Computed values

At the PBEsol (partly with r2SCAN force constants) + T-matrix and Boltzmann transport level, Mn on C's site in 4H-SiC [P63mc] (4H polytype, quasi-cubic (k) C site, charge +1, 2 unpaired electrons, Mn relaxed off the site, like an interstitial beside a vacancy, no free-carrier scattering, 1e20 defects/cm³, averaged over directions) (remark: the same calculation in r2SCAN missed its lab check on dopants that give free carriers; the defect's scattering is probably a little low; leaves out scattering by the defect's spin or reorientation; from a small supercell, whose images affect the defect strongly) shows a lattice thermal conductivity κL at 200 K of 235 W/mK, a lattice thermal conductivity κL at 400 K of 105 W/mK and a lattice thermal conductivity κL at 600 K of 73.1 W/mK.